DFT (PBE) run on LuSI (space group R-3m, No. 166) finished: calculated band gap Eg = 2.55 eV
HSE06 hybrid DFT run on As2TeSe2 (space group Cmc21, No. 36) finished: calculated band gap Eg = 1.72 eV; vs measured: As2TeSe2 (amorphous): optical gap = 1.0 eV (298 K, glass; edge at 15% transmission, 0.178 cm thick (absorption about 8 cm-1), optical transmission)
r2SCAN meta-GGA run on MgOsF6 (space group R-3, No. 148) finished: calculated band gap Eg = 0.62 eV
r2SCAN meta-GGA run on V3Ni5B12 (space group Pm, No. 6) finished: calculated band gap Eg = 0.00 eV
r2SCAN meta-GGA run on Nb2NiOs5 (space group I4/mmm, No. 139) finished: calculated band gap Eg = 0.00 eV
r2SCAN meta-GGA run on CePd4Al4 (space group P4/nmm) finished: calculated band gap Eg = 0.00 eV
r²SCAN+rVV10 run on Rb2Pb2S3 (space group I213) finished: calculated band gap Eg = 1.75 eV
r²SCAN+D4 run on LaAcMo2N6 (space group Cm, No. 8) finished: calculated band gap Eg = 0.31 eV
r2SCAN meta-GGA run on Li2CuAsO4 (space group Pmn21, No. 31) finished: calculated band gap Eg = 0.98 eV
HSE06 hybrid DFT run on LuYF6 (space group P-6m2, No. 187) finished: calculated band gap Eg = 9.88 eV
HSE06 hybrid DFT run on Sr2SiO3(CO3) (space group P21) finished: calculated band gap Eg = 6.72 eV
HSE06 hybrid DFT run on TlBiSe2 (space group P63/mmc) finished: calculated band gap Eg = 0.70 eV
HSEsol run on Li2SrAs2 (space group C2/m, No. 12) finished: calculated band gap Eg = 0.36 eV
HSE06 hybrid DFT run on LaMgAuSb2 (space group P3m1, No. 156) finished: calculated band gap Eg = 0.42 eV
HSE06 hybrid DFT run on HgHfCl6 (space group R-3) finished: calculated band gap Eg = 3.42 eV
r²SCAN+U run on Ag2MnV2O8 (space group P1, No. 1) finished: calculated band gap Eg = 1.07 eV